DFT results

1. freestanding (111)-oriented cubic Fm-3m HfO2 thin film with a thickness of 5 cation layers, 2 × (O → NH) per face per cell, cell area 44 Å²: PBEsol on r²SCAN+rVV10 geometries (remark: not checked against measurements; the film left that phase as it relaxed, and what it became depends on the search; the bare film was held to its symmetry) energy change from the bare film (per O replaced by NH, taking up NH3 and giving off H2O, negative if favorable) 0.763 eV
2. amorphous SiO2 with 4.1 OH per nm², band of the skeletal bend at C bonded to three C and Ru (mixed with the antisymmetric Ru-C stretch of CH bonded to two C and Ru; one mode per cell) at the reacting site before the step O-H* + O-Ru(EtCp)* → (O)2Ru* + EtCpH (earlier: Ru(EtCp)(dmpd) binds at O-H and loses dmpd as Hdmpd; dmpd = 2,4-dimethylpentadienyl), 1.5 nm² cell: rev-vdW-DF2 (remark: not checked against measurements; one small patch, and a learned potential made the glass) infrared intensity (per cell, field normal to the surface) 0.0 km/mol